An O atom (bonded to 2 Ga and 1 Zn; 3.18 Å from the defect) at an O vacancy holding one H (charge +1; as H on metal; the missing O was bonded to 2 Ga and 1 Zn; nearest metals Ga at 1.7 Å, Zn at 2.1 Å, Ga at 2.4 Å, Zn at 3.5 Å and Zn at 3.6 Å) in amorphous indium gallium zinc oxide with an atomic ratio of In:Ga:Zn = 1:1:2 was studied in LAK on r2SCAN geometries (remark: such values missed their lab check; a learned potential made the glass), where its ¹⁷O QCC (C_Q) equals 5.01 MHz.